Computed values

Formula; System; Theory; Remark; Result
Si0.5Ge0.5(100)-(2×1) slab whose dimer atoms each carry one H; "Al atom (in C4H10Al; bonded to 2 C, and to Ge of the surface) of reacted AlEt3 (split into C4H10Al (on Ge) and C2H5 (on Si)), coverage 0.82 per nm²"; PBEsol ΔSCF on r2SCAN+rVV10 geometries; "not checked against measurements; one random arrangement of the alloy; other products may be lower"; Al 2p3/2 core-level shift relative to Al bonded to 3 C in gas-phase AlEt3 -1.03 eV
AlN(0001) with 3/4 ML of F (1 ML = one per top-layer Al atom); "surface Al atom (bonded to 3 N and F; 1.8 Å below the adsorbate-free surface's top heavy atom) beside reacted AlMe2Cl (split into C2H6Al (on Al and F) and Cl (on Al)), coverage 1.00 per nm²"; r2SCAN ΔSCF on r2SCAN+rVV10 geometries; "its lab check passed, but had no case like this; the slab has an unscreened polarization field; the slab's own field lowers the top's lines by roughly 0.55 eV against the substrate's; other products may be lower"; "Al 2p3/2 chemical shift referenced to the substrate's own Al 2p3/2 line 0.90 eV; ΔBE_initial(Al 2p3/2) vs. substrate peak 0.62 eV"